crystal	space group	case	theory	result
Ga3AlAsSb3	R3m	(0001) in-plane biaxial strain of +3%	BLYP+D3	calculated minimum vertical band gap 0.172 eV
Si2GeSn	P-4m2	-	DFT (LDA)	minimum optical phonon frequency ω_min at the Γ point (imaginary modes negative) 72.43 1/cm